Simulation summary

Compound & Symmetry & Functional & Result \\
\hline
La$_2$WO$_6$ & Pbca & r2SCAN & effective mass of holes in the a direction 2.8 m_0; m$_h$* (∥ b) 5.0 m_0; hole effective mass along [001] 23 m_0 \\
AgBr2Cl5 & P1 & r²SCAN+rVV10 & valence-band hole effective mass at an angle of 4° to c 1.3 m_0; hole mass m$_h$ at 9 degrees from [1$\bar{1}$0] 2.0 m_0; hole mass m$_h$ at 9 degrees from [11$\bar{1}$] 6.2 m_0 \\
CeCu2Cl6 & R3 & r²SCAN+rVV10 & valence-band hole effective mass within the ab plane 12 m_0 \\
C3H14N2O11S2U & P-1 & r²SCAN+rVV10 & valence-band hole effective mass at an angle of 2° to c 3.7 m_0; hole mass m$_h$ at 12 degrees from [110] 40 m_0 \\
NaRa$_4$CuO$_4$(CO$_3$)$_2$ & I$\bar{4}$2m & r2SCAN & valence-band hole effective mass within the ab plane 1.9 m_0 \\
Ge2SiO6 & Ibam & r2SCAN & hole effective mass along [001] 2.0 m_0; effective mass of holes in the a direction 30 m_0; m$_h$* (∥ b) 35 m_0 \\
BiTeO$_4$F & C2/m & r2SCAN & m$_h$* (∥ b) 0.51 m_0; m$_h$ at 2° to the (100) plane normal 1.7 m_0; valence-band hole effective mass at an angle of 2° to c 7.7 m_0 \\
BaSrSnSe$_4$ & Ama2 & r²SCAN+rVV10 & m$_h$* (∥ b) 1.1 m_0; hole effective mass along [001] 1.4 m_0; effective mass of holes in the a direction 1.5 m_0 \\
Cs$_3$AuSe$_2$ & R$\bar{3}$c & r²SCAN+rVV10 & valence-band hole effective mass within the ab plane 2.4 m_0; hole effective mass along [001] 2.6 m_0 \\
LiF$_3$ & R$\bar{3}$m & r2SCAN & valence-band hole effective mass within the ab plane 7.4 m_0; hole effective mass along [001] 2.6 m_0 \\
ScCrCl$_6$ & C2 & r²SCAN+U+rVV10 & hole mass m$_h$ at 6 degrees from [101] 2.7 m_0; m$_h$* (∥ b) 4.8 m_0; hole mass m$_h$ at 6 degrees from [10$\bar{1}$] 7.9 m_0 \\
NaBa$_2$TcN$_4$ & Pmmn & r2SCAN & m$_h$* (∥ b) 1.4 m_0; hole effective mass along [001] 3.8 m_0; effective mass of holes in the a direction 8.1 m_0 \\